Bi₂NiO₅ (Pbam, No. 55) / r²SCAN+U+rVV10 / mean atomic volume 13.3 Å³ per atom
CoSiO₄ (I4̄, No. 82) / HSE / mean atomic volume 17.6 Å³ per atom
Sr₃RuO₅ (P4/mbm, No. 127) / r²SCAN / D_calc 5.60 g cm⁻³ / energy above the convex hull of competing phases 13 meV/atom / atomization energy per atom 5.36 eV/atom / D(E_F) 0.13 per eV per atom
La₂GeBr₂ (P3̄m1, No. 164) / r²SCAN+D4 / calculated direct band gap 0.67 eV
GdNi₃O₆ (P2₁/c, No. 14) / r²SCAN+U / formation energy -1.63 eV/atom
Nb₂VS₄ (Pmma, No. 51) / r²SCAN / shear modulus of elasticity 78 GPa / tensile modulus 188 GPa
Nb₃InBi (P4/nmm, No. 129) / PET-MAD, harmonic, on a structure that the potential relaxed and DFT didn't / lowest zone-center optical phonon frequency (MLIP, imaginary shown as negative) 29 cm^-1 / highest zone-centre mode wavenumber from an ML force field neglecting LO/TO splitting 224 cm^-1 / lowest phonon frequency at cell-doubling wavevectors from a machine-learning potential (negative if imaginary) 9 cm^-1 / MLIP minimum phonon frequency ω_min (negative if imaginary, otherwise 0) 0 cm^-1 / phonon ω_max (MLIP) 224 cm^-1 / average vibrational frequency calculated with a machine-learned force field 131 cm^-1
Mn₄As₂HBr (P4̄m2, No. 115) / r²SCAN / bulk modulus B 47 GPa